Simulation summary

rev-vdW-DF2 run on AbbA BccB-stacked parallel GaSe bilayer, under a vertical pressure of 1 GPa, sites lettered from the bottom, anions in capitals (remark: not checked against measurements) finished: electrostatic potential difference (vacuum above minus vacuum below) = -33.7 mV, rigid-layer shear mode frequency = 16.7 1/cm, wavenumber of the rigid-layer breathing mode = 31.2 1/cm, V_top − V_bottom (mean electrostatic potential at each layer's atoms) = -34.6 mV